Simulation summary

r2SCAN meta-GGA run on CaAl2O4 (Cmcm) finished: magnetic moment = 0.00 μB/atom
r²SCAN+rVV10 run on Ag3BiCl7 (Cm), (201) surface (remark: may be polar) finished: specific surface energy = 0.20 J/m^2
HSE06 hybrid DFT run on LiCd2InTe4 (#31) finished: magnetic moment = 0.00 μB/atom
r2SCAN meta-GGA run on Cu8Mg3O16 (#81) finished: volume per atom = 10.2 A^3/atom
PBEsol+DMFT at 600 K with a fixed double counting, paramagnetic run on ZrTi3Mn6Si2 (P3m1), double counting: fixed, bands: pbesol, kelvin: 600 finished: charge gap of the paramagnetic DMFT solution = 0.0 eV, DMFT mass enhancement = 1.99, linear specific-heat coefficient γ (DMFT, per f.u.) = 62.1 mJ/(mol K²), max. long-lived local moment m_z (DMFT, PM phase) = 0.98 μ_B, highest DMFT-calculated instantaneous local moment along the quantization axis = 2.26 μ_B
r²SCAN+U run on RbFe3O5 (Fm-3) finished: compression modulus = 59 GPa
a learned potential (on structures that it relaxed and DFT didn't) run on Ag2ZnSiS4 (I-4), ion: Ag, by: vacancy, directions: 1 finished: ML-potential V_Ag hopping barrier E_mig for the easiest percolating pathway = 0.39 eV
r²SCAN+rVV10 run on TiIr2O7 (#12) finished: magnetic moment = 0.00 μB/atom
r²SCAN+rVV10 run on AsTeO4Br (#11) finished: volume per atom = 16.7 A^3/atom
r2SCAN meta-GGA run on Fe3Al8 (#15) finished: shear modulus μ = 93 GPa, Young's modulus of elasticity = 220 GPa
r²SCAN+U run on CaMg9V5O15 (#8) finished: density = 4.23 g/cm3, signed distance to the hull of all other phases (positive above) = 35 meV/atom
PBEsol+DMFT at 600 K with a fixed double counting run on NaCaFe2Te4 (#10), double counting: fixed, bands: pbesol, kelvin: 600 finished: smaller of the magnetic-ion shares of the valence and conduction band edge states in DMFT, taken as 0 when no gap exists or a wide band sets it = 0.00 %, average long-lived magnetic moment of the Fe atoms from DMFT = 3.09 μ_B
r²SCAN+DMFT at 600 K with a fixed double counting, paramagnetic run on Pd8Pb (#139), double counting: fixed, bands: r2scan, kelvin: 600 finished: charge gap of the paramagnetic DMFT solution = 0.0 eV, DMFT mass enhancement = 1.10, max. long-lived local moment m_z (DMFT, PM phase) = 0.10 μ_B, highest DMFT-calculated instantaneous local moment along the quantization axis = 0.64 μ_B
r²SCAN+rVV10 run on FeTe4 (#14) finished: density = 7.20 g/cm3, signed distance to the hull of all other phases (positive above) = 48 meV/atom, E_coh = 3.00 eV/atom, DOS at E_F = 0.21 per eV per atom
r2SCAN meta-GGA run on ZnGa2SiO6 (Cmcm) finished: density = 5.40 g/cm3, E_coh = 5.16 eV/atom
r2SCAN meta-GGA run on ordered Ta0.5Nb0.5Os4 (#5) finished: shear modulus μ = 202 GPa, Young's modulus of elasticity = 512 GPa
r²SCAN+rVV10 run on GdBrCl (P63mc) finished: maximum magnetic moment on an individual atom = 7.30 μ_B, magnetisation μ_0M = 0.00 T, lowest energy among non-FM spin configurations, referenced to FM = -1 meV per magnetic atom
HSE06 hybrid DFT run on TlOsO3 (#148) finished: computed energy gap = 1.97 eV
r2SCAN meta-GGA run on Fe6Si2B (#189) finished: compression modulus = 208 GPa
r2SCAN meta-GGA run on hexagonal caesium magnesium chloride (#194), (11-21) surface finished: specific surface energy = 0.24 J/m^2
r²SCAN+U run on Al3TiO6 (#1) finished: maximum magnetic moment on an individual atom = 0.68 μ_B, magnetisation μ_0M = 0.00 T, lowest energy among non-FM spin configurations, referenced to FM = -1 meV per magnetic atom
r2SCAN meta-GGA run on Pt2Au2IrO5 (#31) finished: formation energy per atom = -0.50 eV/atom
r2SCAN meta-GGA run on NbBe12 (#63) finished: shear modulus μ = 148 GPa, Young's modulus of elasticity = 327 GPa; vs experiment: NbBe12 (D2b, I4/mmm): shear modulus 85.8 GPa (highly anisotropic compound), Young's modulus 220 GPa (highly anisotropic compound)
HSE06 hybrid DFT run on Ag11Mg11Fe3AlO3F39 (#146) finished: computed energy gap = 2.57 eV